Simulation summary

monoclinic Ag2CO3 [P2_1/m, monoclinic], Ga_Ag, 1 in every 12 substituted by MS-B86bl => calculated largest energy gap near the Fermi level 1.035 eV, calculated highest occupied to lowest unoccupied eigenvalue gap 1.035 eV [measured: undoped Ag2CO3 (monoclinic, P21/m): band gap = 2.5 eV]